ferroelectric orthorhombic hafnium(IV) oxide, Si(Hf), M_tot = 1 μ_B at q = -1, M_tot = 0 μ_B at q = -2; HISS (remark: such values missed their lab check); vertical photoionization energy for electron emission from charge state -2 2.60 eV; Eem^vert (h⁺ capture, initial q = -2) 4.37 eV
low quartz (silicon(IV) oxide), Ge(Si)–B(Si), total magnetization (μB): 1 for q = -2, 0 for q = -3, metastable minimum for q = -3; HSE06 (remark: one charge is never the lowest (negative U); the pair isn't bound at some charges; an unsure charge correction; such energies were too low in their lab check); vertical photoionization energy for electron emission from charge state -3 2.71 eV; Eem^vert (h⁺ capture, initial q = -3) 5.11 eV
wurtzite gallium mononitride in P6₃mc, no. 186, Taᵢ, total magnetization (μB): 1 for q = +2, 0 for q = +1, metastable minimum for q = +1; HISS (remark: the same atoms are lower as another defect; a lower electronic state was found; such values missed their lab check); vertical photoionization energy for electron emission from charge state +1 1.07 eV; Eem^vert (h⁺ capture, initial q = +1) 2.99 eV
β-gallium sesquioxide, Hᵢ–N(O), O site, CN = 3 (Ga), d_avg = 1.87 Å, M = 1 μB (q = +1), 0 μB (q = 0), metastable at q = +1; DD-r2SCAN (remark: one charge is never the lowest (negative U); the host also self-traps holes; such values missed their lab check); vertical optical transition energy for hole ionization at q = +1 3.06 eV
HfZrO₄ (hafnium zirconate) in Pc, no. 7, Hᵢ–Al(Zr), M_tot = 1 μ_B at q = +1, M_tot = 0 μ_B at q = 0; HSE06 (remark: the same atoms are lower as another defect; the host also self-traps holes; such energies were too low in their lab check); vertical optical transition energy for hole ionization at q = +1 2.32 eV
monoclinic zirconium(IV) oxide in P2₁/c, no. 14, Nᵢ, total magnetization (μB): 0 for q = +5, 1 for q = +4, metastable minimum for q = +5; HSE06 (remark: a lower electronic state was found; one charge is never the lowest (negative U); an unsure charge correction; the host also self-traps holes; such energies were too low in their lab check); vertical optical transition energy for hole ionization at q = +5 2.01 eV
bixbyite diindium trioxide in Ia-3, no. 206, Fᵢ–V(In), In site, CN = 6 (O), d_avg = 2.19 Å, M = 2 μB (q = 0), 1 μB (q = -1); HSE06 (remark: the same atoms are lower as another defect; one charge is never the lowest (negative U); such energies were too low in their lab check); vertical photoionization energy for electron emission from charge state -1 1.94 eV
4H-carborundum, Ti(Si)–Ge(Si), Si(h) and Si(k) sites, total magnetization 0 μ_B (q = 0) and 1 μ_B (q = -1); HSE06 (remark: the pair isn't bound at some charges; such energies were too low in their lab check); vertical photoionization energy for electron emission from charge state -1 0.54 eV; Eem^vert (h⁺ capture, initial q = -1) 2.60 eV
rock-salt magnesium monoxide, Hg(Mg), M_tot = 0 μ_B at q = 0, M_tot = 1 μ_B at q = -1; r2SCAN (remark: such energies were too low in their lab check); vertical photoionization energy for electron emission from charge state -1 2.11 eV; Eem^vert (h⁺ capture, initial q = -1) 3.58 eV
diamond cubic Si in Fd-3m, Al on Si's site next to N on Si's site, net spin 0 μB at charge 0 and 1 μB at charge -1; HSE06 (remark: such energies were too low in their lab check); vertical photoionization energy for electron emission from charge state -1 0.82 eV; Eem^vert (h⁺ capture, initial q = -1) 0.32 eV
3C-gallium monophosphide, Pt(Ga), M_tot = 1 μ_B at q = -2, M_tot = 0 μ_B at q = -3; HSE06 (remark: such energies were too low in their lab check); vertical photoionization energy for electron emission from charge state -3 0.37 eV; Eem^vert (h⁺ capture, initial q = -3) 1.89 eV; vertical optical transition energy for hole ionization at q = -2 2.24 eV
monoclinic InGaZnO₄ (indium gallium zinc oxide) in P2/m, no. 10, V(Ga)–Al(Ga), cation-ordered structure, total magnetic moment 1 μB for q = 0 and 0 μB for q = -1; DD-r2SCAN (remark: one charge is never the lowest (negative U); such values missed their lab check); vertical photoionization energy for electron emission from charge state -1 3.16 eV; Eem^vert (h⁺ capture, initial q = -1) 0.92 eV
wurtzite aluminium nitride, Hᵢ–Zn(Al), total magnetization (μB): 0 for q = 0, 1 for q = -1, metastable minimum for q = 0; HISS (remark: one charge is never the lowest (negative U); such values missed their lab check); vertical photoionization energy for electron emission from charge state -1 5.47 eV; Eem^vert (h⁺ capture, initial q = -1) 1.15 eV
α-aluminum(III) oxide in R-3c, no. 167, Mo(Al), M_tot = 2 μ_B at q = -1, M_tot = 1 μ_B at q = -2; r2SCAN (remark: such energies were too low in their lab check); vertical photoionization energy for electron emission from charge state -2 1.30 eV; Eem^vert (h⁺ capture, initial q = -2) 5.85 eV
anatase titanium(IV) oxide, V(Ti), M_tot = 1 μ_B at q = -3, M_tot = 0 μ_B at q = -4; DD-r2SCAN (remark: one charge is never the lowest (negative U); the host also self-traps holes; such values missed their lab check); vertical optical transition energy for hole ionization at q = -3 3.02 eV